{"compound": "hydroxylated low-cristobalite SiO₂(101) with 4.9 non-geminal silanols per nm²", "system": "etch step (*O)2SiF2 + HF(g) + H2O(g) → (*O)SiF3 + *OH + H2O(g) (HF breaking the Si-O back bond, with H2O as the proton's relay; once the site has reacted with 1 HF), surface area of 1.63 nm² per cell", "method": "ωB97M-V//r²SCAN+rVV10", "remark": "r2SCAN+rVV10 missed its lab check on barriers; the saddle may be that of another motion", "transition state energy with respect to the separated reactants [eV]": -0.33, "reverse reaction barrier with the products still adsorbed [eV]": 0.60}
{"compound": "amorphous gallium zinc oxide with an atomic Ga:Zn ratio of 2:1", "system": "O atom (bonded to 3 Ga and 1 Zn; 3.74 Å from the defect) at an O vacancy holding two H (charge 0; as two H on metals; the missing O was bonded to 2 Ga and 1 Zn; nearest metals Ga at 1.7 Å, Ga at 1.9 Å, Zn at 2.0 Å, Zn at 3.0 Å and Ga at 3.1 Å)", "method": "LAK on r²SCAN geometries", "remark": "such values missed their lab check; a learned potential made the glass", "¹⁷O C_Q [MHz]": 1.94}
{"compound": "the first transition state in the aqueous oxidation of the Si-Si bond of SiF3-SiH3 (a cluster model of silicon) by HO2⁻", "system": "3 further explicit waters, etchant at 1 mol/L, multistep oxidation; at this point: Si-O forms and 2 H transfers", "method": "B3LYP-D4/C-PCM", "r(Si–Si_leaving) [Å]": 2.327, "imaginary frequency magnitude [cm-1]": 135, "interatomic distance r(Si-O) for the developing bond [Å]": 2.268, "∠(forming bond, bond to LG) [°]": 84}
{"compound": "hydroxylated wurtzite ZnO(0001), with 5.6 bridging OH per nm²", "system": "ordered monolayer of the silanetriol C12H28O3Si (O-H* + R-Si(OH)3 → O-Si(OH)2R* + H2O, R = dodecyl), molecular coverage 3.7 nm⁻², 2 per periodic cell", "method": "BEEF-vdW on rev-vdW-DF2 geometries", "remark": "not checked against measurements; the polar slab has an unscreened field; the silanes aren't cross-linked; protons moved, so the layer isn't quite the equation's product; includes a rearrangement of the surface", "per-molecule reaction energy ΔEr (from the uncoated surface and gaseous reactant, ΔEr < 0 favorable) [eV]": -1.88}